DFT results

Ge₂Sn₃S₂Se₈ (space group P3m1), on the lattice of Zr2Sn3S2Se8; r²SCAN-L; calculated bandgap: 0.30 eV